Calculated properties

| formula | system | method | remark | surface-normal component of the infrared intensity per cell [km/mol] |
|---|---|---|---|---|
| α-quartz SiO₂(0001) with 9.7 geminal silanols per nm² | band of the antisymmetric deformation of CH3 bonded to Si (6 modes per cell) at the reacting site after the step O-H* + SiMe3(NMe2) → O-SiMe3* + HNMe2, 1.4 nm² cell | r2SCAN+rVV10 | not checked against measurements; the product may have lower forms | 7.8 |